Q: What does PET-OMAD-S (machine-learned potential) give for ordered K0.5Na0.5SrBr3 (R3, No. 146)?
A: The Hill-averaged shear modulus G_H is 5.98 GPa, the VRH Young's modulus is 16.16 GPa, the elastic stiffness constant C11 is 26.95 GPa, the elastic stiffness constant C12 is 15.34 GPa, the elastic stiffness constant C13 is 14.71 GPa and the elastic stiffness constant C33 is 21.17 GPa.

Task: estimate the r2SCAN result for LiNbCoAl (F-43m, No. 216).
Answer: Hill-averaged shear modulus G_H 101.9 GPa, VRH Young's modulus 250.6 GPa, elastic stiffness constant C11 267.6 GPa, elastic stiffness constant C12 98.46 GPa, elastic stiffness constant C44 115.4 GPa and ν_VRH 0.230

Q: What does PET-OMAD-S (machine-learned potential) give for Ta2Re2W3 (Cm, No. 8)?
A: The Hill-averaged shear modulus G_H is 108.8 GPa, the VRH Young's modulus is 289.2 GPa, the largest normal-mode wavenumber at the simulation cell's Brillouin-zone center is 200.1 cm-1, the alloy formation enthalpy from the C2/m parent compounds Ta2W5 and Ta2Re5 is -53.99 meV per atom, the ν_VRH is 0.329 and the longitudinal wave velocity of the polycrystalline aggregate is 4.708 km s⁻¹.

Q: What does vdW-DF2 give for NaF3 (R-3m, No. 166)?
A: The Hill-averaged shear modulus G_H is 5.76 GPa, the VRH Young's modulus is 16.21 GPa, the elastic stiffness constant C11 is 34.26 GPa, the elastic stiffness constant C12 is 17.48 GPa and the elastic stiffness constant C13 is 26.30 GPa.

Q: What does vdW-DF2 give for KLiSe (P4/nmm)?
A: The Hill-averaged shear modulus G_H is 15.06 GPa, the VRH Young's modulus is 37.53 GPa, the elastic stiffness constant C11 is 47.26 GPa, the elastic stiffness constant C12 is 11.82 GPa, the elastic stiffness constant C13 is 16.26 GPa and the elastic stiffness constant C33 is 38.50 GPa.

Task: estimate the PET-OMat-S (machine-learned potential) result for RhCu5 (C2/m, No. 12).
Answer: Hill-averaged shear modulus G_H 50.92 GPa, VRH Young's modulus 137.7 GPa, ν_VRH 0.353, longitudinal wave velocity of the polycrystalline aggregate 4.860 km s⁻¹, polycrystalline shear wave velocity 2.319 km s⁻¹ and θ_D from elastic constants 336.4 K

Task: estimate the PET-OMAD-S (machine-learned potential) result for HfNb2Pd15Si3 (Cmmm, No. 65).
Answer: Hill-averaged shear modulus G_H 74.03 GPa, VRH Young's modulus 196.4 GPa, largest normal-mode wavenumber at the simulation cell's Brillouin-zone center 346.2 cm-1, alloy formation enthalpy from the P4/mmm parent compounds NbPd5Si and HfPd5Si -2.864 meV per atom, ν_VRH 0.327 and longitudinal wave velocity of the polycrystalline aggregate 5.175 km s⁻¹

Q: What does PET-OMat-S (machine-learned potential) give for Pb3S2I2 (C2/m, No. 12)?
A: The Hill-averaged shear modulus G_H is 6.47 GPa, the VRH Young's modulus is 16.90 GPa, the ν_VRH is 0.307, the longitudinal wave velocity of the polycrystalline aggregate is 1.954 km s⁻¹, the polycrystalline shear wave velocity is 1.031 km s⁻¹ and the θ_D from elastic constants is 103.3 K.